Calculated properties

## otherwise Cl-terminated Si(001)-2×1, band of the Si-H stretch of SiH bonded to three Si (one mode per cell) at the reacting site after the step H2Se(g) → SeH* + H* (at the two atoms of one dimer (bare Si and bare Si)), in-plane cell area of 2.4 nm²
r²SCAN+rVV10 results
remark: not checked against measurements; this method's intensities are noisy on Si and Ge, and weak ones by twofold or more; the product may have lower forms
infrared band strength per cell for out-of-plane polarisation: 3.5 km/mol

## bare Ru(0001), reaction Ru(tmm)(CO)3 → Ru(tmm)(CO)2* + CO* (Ru(tmm)(CO)3 = tricarbonyl(trimethylenemethane)ruthenium) at a full inhibitor layer of thiophene (bound by thiophene → C4H4S*; 2.5 per nm²), 1.57 nm² cell, gas at 10 Pa
transition-state theory on rev-vdW-DF2//r²SCAN+rVV10 results
remark: not checked against measurements; an unconfirmed saddle; the product can fall back, so it assumes a further step that takes 1 s; with estimated vibrations
log10 of the site-normalised net rate (s⁻¹) at 150 °C, parallel reactions not considered: -1.3
log10 of the site-normalised net rate (s⁻¹) at 250 °C, parallel reactions not considered: -1.4
log10 of the site-normalised net rate (s⁻¹) at 350 °C, parallel reactions not considered: -2.9

## gas-phase reaction GeMe3I → GeMe3 + I
r²SCAN-D4//PBE0-D3(BJ) results
bond dissociation enthalpy, ΔH_298: 299.1 kJ mol⁻¹

## amorphous oxide with a metal composition of In:Ga:Zn = 3:2:1, In atom (bonded to 5 O; 3.81 Å from the defect) at interstitial H (charge +1; as a hydroxyl; nearest metals Zn at 2.4 Å, Ga at 2.5 Å, In at 2.6 Å, In at 2.9 Å and Ga at 3.0 Å)
HSE06 on r²SCAN geometries results
remark: such values missed their lab check, which had only other elements; a learned potential made the glass
¹¹⁵In C_Q: -188 MHz

## the reaction Al(CH3CH(CH2)CH3)2(N(CH3)2)* → Al(CH3CH(CH2)CH3)2* + N(CH3)2* on Al-terminated Al3Ti(110)
optB88-vdW//rev-vdW-DF2 results
remark: this method puts whole depositions too far uphill
energy change of the surface reaction, each species adsorbed on its own: 0.01 eV

## ionizing collision of an electron with a free SnH3I molecule producing SnH2I + H⁺ + 2e
B2GP-PLYP-D3(BJ)//ωB97X-D3(BJ) results
remark: not checked against measurements
thermodynamic threshold (T = 0 K): 16.57 eV

## interstitial H2 in amorphous InGaZnO_x (In:Ga:Zn = 3:1:1), mean over sites beside voids
HSE06 (relaxed in HSE06) + transition-state theory with r²SCAN prefactors results
remark: a learned potential made the glass; not checked against measurements
log10 of the lowest-barrier reaction rate (per second) from H2 to metal-bound H and hydroxyl at 100 °C in charge state 0: 5.6
log10 of the lowest-barrier reaction rate (per second) from H2 to metal-bound H and hydroxyl at 250 °C in charge state 0: 7.5
log10 of the lowest-barrier reaction rate (per second) from H2 to metal-bound H and hydroxyl at 400 °C in charge state 0: 8.5

## NH2/OH/NH-terminated amorphous Si2N2O (1.7, 3.4 and 3.4 groups/nm², respectively), tricarbonyl(trimethylenemethane)ruthenium adsorbed on a full inhibitor layer of (dimethylamino)trimethylsilane (bound by SiMe3(NMe2) + H* → SiC3H9* + C2H7N; 2.5 per nm²), less one molecule per cell,, A = 1.18 nm² per cell
r²SCAN+rVV10 results
remark: one patch of a glass that a learned potential made; the slab has a lower form
closest O···H contact, O of the molecule to H of the surface: 2.46 Å
elevation of the precursor's Ru above the highest non-hydrogen atom of the undisturbed layer: 0.8 Å
Q_Bader(adsorbate): -0.03 e